Simulation summary

formula & symmetry & system & functional & remark & result \\
\hline
galena (lead monosulfide) & - & neutral S vacancy (VS), Pb-rich environment, 32 atoms per supercell & MACE-MPA-0 (machine-learned potential) & - & energy of formation 1.0 eV \\
rock-salt SnTe & Fm-3m & Se substituting for Te, 1 in 16 & DFT (PBEsol) & - & theoretical electronic gap between occupied and empty levels 0.000 eV \\
PtSb & - & (10$\bar{1}$0) surface slab, ca. 11 Å thick, outermost antimony exchanged for lead & DFT (r2SCAN) & - & workfunction 3.9 eV \\
Zr2Se3Te & Cm & sheet, 2 layers & PBE+D3(BJ) & - & workfunction 5.0 eV \\
AlInSb$_2$ & No. 115 & Sb-site S (SSb), sublattice concentration 1/16 & DFT (PBE) & - & lattice constant a 4.513 Å; lattice parameter c 6.455 Å; average nearest-neighbor distance at the 4-coordinate dopant site 2.648 Å; ΔV$_{atom}$/V$_{atom}$ -0.737 % \\
H-phase CSTi$_2$(11$\bar{2}$0) surface & - & thickness t = 4.7 Å & DFT (PBEsol) & - & surface energy per unit area 2.5 J m-2 \\
Hg$_2$SeTe(11$\bar{2}$0) surface & No. 156 & thickness t = 4.4 Å & HSEsol & - & theoretical band-gap energy 2.3 eV \\
CN$_4$Si$_2$(010) surface & No. 11 & thickness t = 6.9 Å & DFT (r2SCAN) & doubtful: the cell isn't fully relaxed & EA 4.1 eV \\